DFT results

* a-Al₂O₃ slab with 7.2 surface OH per nm², MoCl5 adsorbed on a full inhibitor layer of phenol (bound by phenol + OH* → C6H5O* + H2O; 3.6 per nm²), surface cell area 1.11 nm², p = 10 Pa: transition-state theory on rev-vdW-DF2//r2SCAN+rVV10 (remark: not checked against measurements; one patch of a glass that a learned potential made; the slab has a lower form; with estimated vibrations) log10 of the equilibrium fractional coverage by the intact molecule at 400 °C, ignoring reactions -8.9
* isolated Cu(ads) on biaxially strained Ru(0001) (ε = −1.5%, compressive): r2SCAN+rVV10 minimum adatom–Ru distance in the ground-state adsorption geometry 2.50 Å, adatom height at the lowest-energy site, relative to the outermost atom of the clean surface 1.95 Å, Bader charge at the lowest-energy site 0.09 e, abs(ms) of the adatom from Hirshfeld partitioning, lowest-energy adsorption site 0.00 μB
* amorphous InGaZnO₄, Zn atom (bonded to 4 O at 1.87 to 2.00 Å), defect-free, melt-quenched sample 2: r2SCAN (remark: such values missed their lab check; a learned potential made the glass) C_Q (e²qQ/h) of ⁶⁷Zn -22.9 MHz, quadrupole asymmetry parameter η 0.18
* amorphous SiO2 with 4.1 OH per nm², (cyclopentadienyl)trimethoxohafnium adsorbed on a full inhibitor layer of (dimethylamino)trimethylsilane (bound by SiMe3(NMe2) + H* → SiC3H9* + C2H7N; 2.8 per nm²), less one molecule per cell,, 1.45 nm² cell: transition-state theory on HSE06-D3(BJ)//r2SCAN+rVV10 (remark: not checked against measurements; one patch of a glass that a learned potential made; the slab has a lower form; with estimated vibrations) kB T² d ln k_des/dT for molecular desorption at 250 °C 0.65 eV, log10(k_des/s⁻¹) for molecular desorption at 150 °C 10.5, log10(k_des/s⁻¹) for molecular desorption at 250 °C 12.0, log10(k_des/s⁻¹) for molecular desorption at 350 °C 13.0
* SiH(ads) on Mo(111), supercell area of 1.2 nm²: r2SCAN+rVV10//rev-vdW-DF2 mean reaction energy per adsorbate for forming the adlayer from SiH₄(g) and H₂(g), at 13.3 nm⁻² -1.43 eV, mean reaction energy per adsorbate for forming the adlayer from SiH₄(g) and H₂(g), at 14.1 nm⁻² -1.32 eV
* hydrogen interstitial close to the amorphous HfO₂/amorphous SiO₂ interface, distance to interface 2 = 2.3 Å, in a-SiO₂, CN(O) = 1 at q = +1, CN(Si) = 1 at q = -1: TASK (remark: one site in one model; shallow levels aren't counted; its depth differs with its charge) q(EF = E_VBM), a-HfO₂ 1 e, defect charge state with the Fermi level at the conduction band edge of amorphous HfO₂ -1 e
* monoclinic HfO2 (space group P21/c), As on O's site, charge 0, spin 1/2, on the O site with 3 Hf at a mean 2.08 Å, about C1 symmetry, nucleus: Hf with 6 O at 2.06 to 2.28 Å and 1 As at 2.50 Å, 2.5 Å from the atom with the most spin: DD-PBE0 on HSE06 geometries (remark: this charge is never the stable one) Voronoi atomic spin population ρ 0.069 electrons
* reaction TiCpCl* → TiCl* + (Cp)* on Si-terminated C54-TiSi2(111) precovered with 8.8 Si per nm², supercell area of 1.36 nm²: optB88-vdW//rev-vdW-DF2 (remark: the same calculation in rev-vdW-DF2 missed its lab check on clean surfaces' barriers; the saddle is mainly another motion than the bond's breaking; the clean surface's value is doubtful) change in apparent activation energy relative to the clean surface, both measured from the gas phase -0.12 eV
* monoclinic zirconium dioxide, Zr-site Al (AlZr), defect charge -1, concentration 1e20 cm⁻³, carrier-phonon scattering not included: r2SCAN + T-matrix and Boltzmann transport (remark: this method missed its lab check on dopants that give free carriers; the defect's scattering is probably a little low; the host's anharmonic force constants fit less well than usual) average phonon-defect scattering rate at 1.5 THz due to force-constant changes only 2.1 ns⁻¹, average phonon-defect scattering rate at 2 THz due to force-constant changes only 8.0 ns⁻¹, average phonon-defect scattering rate at 3 THz due to force-constant changes only 110 ns⁻¹, average phonon-defect scattering rate at 4 THz due to force-constant changes only 120 ns⁻¹, average phonon-defect scattering rate at 6 THz due to force-constant changes only 100 ns⁻¹, average phonon-defect scattering rate at 8 THz due to force-constant changes only 140 ns⁻¹
* bixbyite indium(III) oxide (space group Ia3̄), In-site Co (CoIn), defect charge 0, spin quantum number 2, In lattice site coordinated to 6 O, ⟨d⟩ = 2.18 Å, point symmetry approx. S₆: PBEsol on HSE06 geometries spin population summed over all Co atoms 2.97 electrons, spin population summed over all In atoms 0.04 electrons, spin population summed over all O atoms 0.98 electrons
* the aqueous oxidation of the Si-Si bond of SiH(SiH3)2-SiH3 (a cluster model of silicon) by peracetic acid, 3 further explicit waters, etchant at 1 mol/L, one-step oxidation: ωB97M-V/SMD//B3LYP-D4 (remark: this method missed its lab check) complexation free energy at 25 °C (reactant complex minus separated reactants) 20.9 kJ/mol, Gibbs energy of the transition state relative to the separated reactants (2 Si-O bonds form, Si-Si breaks, O-O breaks and 2 H transfers, 25 °C) 108.2 kJ/mol, ΔG of the product complex vs. separated reactants (25 °C) -455.2 kJ/mol
* acid hydrolysis of the Si–F bond in Si(OH)₂F-F by aqueous H₃O⁺, microsolvated by 3 extra waters, 1 mol/L etchant, associative route, not the most favorable path found: DLPNO-CCSD(T)/CBS//B3LYP-D4 plus ωB97M-V/SMD solvation (remark: this method missed its lab check; probably too high, as the hydronium must stay beside the bond) Δ‡G at 25 °C (greatest increase from the reactants or any preceding local minimum) 102.9 kJ/mol
* polar orthorhombic HfO₂ (space group Pca2_1) with compensating V_O on 3.12% of O sites and Al on 12.5% of cation sites, the dopants filling adjacent cation planes normal to the b axis in turn, no applied stress, Hf₂₈Al₄O₆₂ model cell, single-domain crystal, axis convention: 1 the longest axis, 3 parallel to P on the fluorite-referenced branch: HSE06 (remark: not checked against measurements) e33 -1.62 C m⁻², e31 -1.84 C m⁻², e32 -1.27 C m⁻², e15 -0.63 C m⁻², e24 0.40 C m⁻²
* diamond cubic silicon (space group Fd3̄m), interstitial Y atom (Yᵢ), charge 0, spin 3/2, about Td symmetry, nucleus: Si with 4 Si at 2.35 Å, 5.97 Å from the atom with the most spin, mean of 12 alike: r2SCAN on HSE06 geometries (remark: the ground state is unsure; probably depends on the cell's size) Voronoi atomic spin population ρ 0.010 electrons
* gaseous WClBr, name: bromochlorotungsten: binary-encounter-Bethe (BEB) theory on Hartree-Fock orbitals with an ωB97M-V threshold (remark: not checked against measurements; Hartree-Fock's electronic state may differ from DFT's; a ground state's spin is unsure) kiz (Maxwellian, Te = 2 eV) 4.2e-16 m³/s, kiz (Maxwellian, Te = 3 eV) 3.2e-15 m³/s, kiz (Maxwellian, Te = 5 eV) 2e-14 m³/s, kiz (Maxwellian, Te = 10 eV) 9.6e-14 m³/s
* gaseous Li(O2CH), name: (formato)lithium: ωB97M-V//ωB97X-D3(BJ) (remark: not checked against measurements) VIE 10.50 eV, IE_ad (rearranged cation structure) 9.31 eV
* the gas-phase dissociative ionization e⁻ + Mo(NtBu)Cl → Mo(NtBu) + Cl⁺ + 2 e⁻: r2SCAN-D4//ωB97X-D3(BJ) (remark: not checked against measurements; a ground state's spin is unsure) thermodynamic threshold energy at 0 K 18.49 eV
* the gas-phase reaction TiH(OiPr)3 → Ti(OiPr)2 + iPrOH: transition-state theory on r2SCAN-D4//PBE0-D3(BJ) (remark: not checked against measurements; the saddle lies below the separated products; the program warned about an electronic state; the products need a change of spin) log10(k∞/s⁻¹) at 200 °C -14.2, log10(k∞/s⁻¹) at 300 °C -9.4, log10(k∞/s⁻¹) at 400 °C -6.0
* an O vacancy in a stack of amorphous Al2O3 between Mo(110) electrodes, 1.1 Å from the electrode's outer plane at interface 1, at a site bonded to 1 Al + 3 Mo, 8.9×10¹³ per cm²: PBEsol (remark: one site in one model; not checked against measurements) E^f at EF of the metal electrode, vs. O₂ molecules 3.98 eV, scavenging energy for moving this site's O to an interstitial site inside the electrode (negative = favourable) 3.19 eV, energy cost of taking O from this site to the nearer interface (negative = energy gain) -0.23 eV
* electron-impact ion-pair formation from gas-phase SeF₃ giving SeF₂⁺ and F⁻: r2SCAN-D4//ωB97X-D3(BJ) (remark: not checked against measurements) thermodynamic threshold energy at 0 K 9.40 eV
* gaseous Si(SH)4, name: tetrakis(sulfanyl)silane: ωB97M-V//ωB97X-D3(BJ) weight of S-centered 3p orbitals in the relaxed anion's excess-electron orbital 45 %, weight of Si-centered 3s orbitals in the relaxed anion's excess-electron orbital 25 %, weight of Si-centered 3p orbitals in the relaxed anion's excess-electron orbital 24 %, contribution from outside the free atoms' occupied shells to the extra electron's orbital in the optimised anion 6 %, RMS radius of the excess-electron orbital in the relaxed anion 2.4 Å
* the gas-phase reaction HN(CH3)2 → CH3NH + CH3: ωB97M-V//PBE0-D3(BJ) reaction enthalpy at 298 K 339.7 kJ/mol
* bare Ru(0001) versus amorphous SiO2 with 4.1 OH per nm², initial uptake of (2,4-dimethylpentadienyl)(ethylcyclopentadienyl)ruthenium after the inhibitor 3-hexyne (100 Pa; a layer with a one-molecule gap in each cell wherever it stays), precursor at 10 Pa: transition-state theory on r2SCAN+rVV10 (no better than guessing on published processes) (remark: this method missed its lab check on sticking probabilities; first steps on ideal surfaces, not a film's selectivity; one patch of a glass that a learned potential made; the slab has a lower form; this approach missed its lab check on selectivity; uptake on Ru(0001) is rough; uptake on SiO2 is rough) log10 of the Ru(0001)/SiO₂ uptake rate ratio at 250 °C -2.3, log10 of the Ru(0001)/SiO₂ uptake rate ratio at 350 °C -2.9
* gas-phase reaction Ru(EtCp)(dmpd) + Si(OH)4 → Ru(OSi(OH)3)(EtCp) + Hdmpd, second reactant: a molecular model of a silanol, in a model with no Si-H; surface modeled: silica; Hdmpd: 2,4-dimethyl-1,3-pentadiene, dmpd: 2,4-dimethylpentadienyl: ωB97X-D3(BJ) (remark: the new group bends back onto the metal, which a surface may not allow) ΔS of reaction at 1 bar and 298 K 47.2 J/(mol K), zero-point vibrational energy contribution to the heat of reaction -3.1 kJ/mol
* Mo-substituted Σ5 (310)[001] STGB (Ni site) of CsCl-type NiAl, boundary loaded with 1.29 solute atoms per nm²: RPBE (remark: not checked against measurements) ΔE_seg, most stable site, referenced to the like site in bulk NiAl (negative for binding) -1.02 eV
* CoCp(CO)2 adsorbed on β-Si3N4(0001) with 6.0 F and 6.0 NH per nm², intact molecule, surface coverage 0.67 nm^-2: ωB97M-V//r2SCAN+rVV10 (remark: not checked against measurements) ΔE_ads (negative means binding) -0.66 eV
* gaseous BH2(NCO), name: (isocyanato)borane: ωB97M-V//ωB97X-D3(BJ) weight of B-centered 2p orbitals in the relaxed anion's excess-electron orbital 84 %, weight of C-centered 2p orbitals in the relaxed anion's excess-electron orbital 8 %, weight of O-centered 2p orbitals in the relaxed anion's excess-electron orbital 6 %, RMS radius of the excess-electron orbital in the relaxed anion 2.3 Å
* clean (100) facet of the cubic polymorph of TaN (distorted structure), C atom (in CH3In; bonded to 3 H and In) of reacted InMe3 (split into CH3In (on Ta) and 2 × CH3 (on Ta)), surface coverage 0.65 nm⁻²: r2SCAN+rVV10 (remark: the thin slab distorts; the surface is metastable, as it has a lower form; other products may be lower) length of the C–H bond 1.09 Å, length of the C–In bond 2.16 Å, vertical distance above the highest heavy atom of the adsorbate-free surface 4.3 Å
* the reaction SiHCH3* → CH3* + SiH* on Si-terminated tetragonal MoSi2(112): r2SCAN+rVV10//rev-vdW-DF2 (remark: not checked against measurements; the surface itself rearranges) ΔE_rxn (species adsorbed separately) -0.34 eV